At the HSE level, Sr2Ca4TeSe2S3 [C2, no. 5] (remark: doubtful: it includes the strain energy of another functional's geometry) shows a ΔH_mix relative to Sr2Ca4TeSe5 (C2) and Sr2Ca4TeS5 (C2) of 5.642 meV/atom.